Calculated properties

Q: What does PBE+D3(BJ) give for a freestanding sheet of ordered W₀.₅Mo₀.₅Te₂ (C2/m) (2 layers) (remark: doubtful)?
A: The CBM effective mass is 0.51 m0.